Computed values

formula & system & method & remark & Co 2p3/2 core-electron binding energy (CEBE) from E$_F$ on a scale anchored to one measured line [eV] \\
\hline
bare Co(0001) surface & surface Co atom (bonded to 9 Co, and to 2 C of the adsorbate; 0.2 Å above the adsorbate-free surface's top heavy atom) beside intact adsorbed acetylacetone (enol), adsorbate coverage of 1.19 per nm² & r2SCAN ΔSCF on r2SCAN+rVV10 geometries & its lab check passed, but had no case like this; its calibration, in a metal, may not carry over; about the mean of a spin-split line & 778.35 \\
clean CoSi$_2$(111) with the surface stacking sequence Si/Co/Si & surface Co atom (bonded to 7 Si, and to O of the adsorbate; 0.6 Å below the adsorbate-free surface's top heavy atom) beside reacted H2O2 (split into OH (on Si) and OH (on Co and Si)), adsorbate coverage of 0.91 per nm² & r2SCAN ΔSCF on r2SCAN+rVV10 geometries & its lab check passed, but had no case like this; its calibration, in a metal, may not carry over; other products may be lower & 778.24 \\